Calculated properties

Formula, Functional, Remark, Harmonic Gibbs free energy of adsorption at 10 Pa and 200 °C [eV], Harmonic Gibbs free energy of adsorption at 10 Pa and 300 °C [eV], Harmonic Gibbs free energy of adsorption at 10 Pa and 400 °C [eV]
SiHCl3 adsorbed on Si-terminated ZrSi2(021) (axes c < a < b), rev-vdW-DF2, this method missed its lab check on binding energies, 0.80, 1.03, 1.26